Calculated properties

Ba2Ni2Ga (space group R-3m)
functional: r2SCAN+rVV10
mean Bader basin volume (Ba): 41.4 Å³
mean Bader basin volume (Ni): 17.4 Å³
mean Bader basin volume (Ga): 18.9 Å³

monoclinic MgCsPS4 (space group P21/m)
functional: r2SCAN+rVV10
mean Bader basin volume (Cs): 37.4 Å³
mean Bader basin volume (Mg): 6.3 Å³
mean Bader basin volume (P): 9.6 Å³
mean Bader basin volume (S): 30.5 Å³

monoclinic Sr3K2Si3O10 (space group C2/c)
functional: DFT (r2SCAN)
mean Bader basin volume (K): 18.0 Å³
mean Bader basin volume (Sr): 16.8 Å³
mean Bader basin volume (Si): 2.8 Å³
mean Bader basin volume (O): 16.6 Å³

tetragonal ZnMg4 (space group I4/m)
functional: DFT (r2SCAN)
mean Bader basin volume (Mg): 16.2 Å³
mean Bader basin volume (Zn): 38.0 Å³

triclinic FeAgLaCaO6 (space group P1)
functional: r2SCAN+U
mean Bader basin volume (Ag): 13.2 Å³
mean Bader basin volume (Ca): 11.7 Å³
mean Bader basin volume (La): 17.6 Å³
mean Bader basin volume (Fe): 6.8 Å³
mean Bader basin volume (O): 12.5 Å³

Mg2Pd3Si (space group R-3m)
functional: DFT (r2SCAN)
mean Bader basin volume (Mg): 6.3 Å³
mean Bader basin volume (Pd): 22.8 Å³
mean Bader basin volume (Si): 14.7 Å³

La2Ir4BiSb3 (space group P-4m2)
functional: DFT (r2SCAN)
mean Bader basin volume (La): 22.3 Å³
mean Bader basin volume (Ir): 23.9 Å³
mean Bader basin volume (Bi): 21.5 Å³
mean Bader basin volume (Sb): 20.7 Å³

YCuS2 (space group P21/c)
functional: DFT (r2SCAN)
mean Bader basin volume (Y): 14.3 Å³
mean Bader basin volume (Cu): 12.5 Å³
mean Bader basin volume (S): 23.8 Å³

triclinic C12H14ClN3 (space group P-1)
functional: r2SCAN+rVV10
mean Bader basin volume (C): 9.5 Å³
mean Bader basin volume (H): 6.5 Å³
mean Bader basin volume (N): 12.8 Å³
mean Bader basin volume (Cl): 29.9 Å³

monoclinic Zr2Hf3MgN6 (space group C2/m)
functional: DFT (r2SCAN)
mean Bader basin volume (Mg): 4.8 Å³
mean Bader basin volume (Hf): 10.7 Å³
mean Bader basin volume (Zr): 11.8 Å³
mean Bader basin volume (N): 13.2 Å³

triclinic Al2CdSeS3 (space group P1)
functional: DFT (r2SCAN)
mean Bader basin volume (Cd): 20.3 Å³
mean Bader basin volume (Al): 5.5 Å³
mean Bader basin volume (Se): 36.0 Å³
mean Bader basin volume (S): 32.6 Å³

tetragonal PtIr9Rh2 (space group P4/mmm)
functional: DFT (r2SCAN)
mean Bader basin volume (Rh): 12.7 Å³
mean Bader basin volume (Ir): 14.5 Å³
mean Bader basin volume (Pt): 14.6 Å³

PtTiS4 (space group P2/m)
functional: r2SCAN+rVV10
mean Bader basin volume (Pt): 15.5 Å³
mean Bader basin volume (Ti): 8.7 Å³
mean Bader basin volume (S): 22.9 Å³

trigonal Zn2V8C3N3 (space group P-3m1)
functional: DFT (r2SCAN)
mean Bader basin volume (V): 8.7 Å³
mean Bader basin volume (Zn): 17.3 Å³
mean Bader basin volume (C): 10.5 Å³
mean Bader basin volume (N): 10.0 Å³

rhombohedral PdLi2TeO6 (space group R3)
functional: DFT (r2SCAN)
mean Bader basin volume (Li): 3.2 Å³
mean Bader basin volume (Pd): 10.9 Å³
mean Bader basin volume (Te): 8.7 Å³
mean Bader basin volume (O): 13.7 Å³

K2MgNp3O12 (space group P-1)
functional: r2SCAN+U
mean Bader basin volume (K): 22.6 Å³
mean Bader basin volume (Mg): 4.6 Å³
mean Bader basin volume (Np): 13.8 Å³
mean Bader basin volume (O): 16.7 Å³